DFT results

We ran AM05 on the neutral arsenic vacancy (V_As) (next to 4 Al) in Al₂GaPAs₂ (P3m1) (supercell of 24 atoms) (remark: doubtful: the moment doesn't fit the electron count, so bands are partly filled on this k-mesh) and found that its M_tot per cell is 0.704 Bohr magnetons and its largest local magnetic moment (spin contribution) is 0.036 Bohr magnetons. We ran LDA on the neutral oxygen vacancy (V_O) in a sheet of Tl₂O (supercell of 36 atoms) and found that its M_tot per cell is 0.029 Bohr magnetons and its largest local magnetic moment (spin contribution) is 0.003 Bohr magnetons. When a neutral antimony-on-gallium antisite defect (Sb_Ga) in zinc-blende GaSb (supercell of 32 atoms) is calculated with PBE0, the M_tot per cell is 0.000 Bohr magnetons and the largest local magnetic moment (spin contribution) is 0.000 Bohr magnetons. We ran r2SCAN on a palladium-on-chromium substitution (Pd_Cr) in Cr₂MgS₄ (Fd3̄m) (25% Pd doping) (remark: doubtful: the moment doesn't fit the electron count, so bands are partly filled on this k-mesh) and found that its M_tot per cell is 8.11 Bohr magnetons and its largest local magnetic moment (spin contribution) is 3.012 Bohr magnetons.